When LuSbPo3 (Pnma) is calculated with r2SCAN+rVV10, the net magnetic moment is 0.0 μB/atom.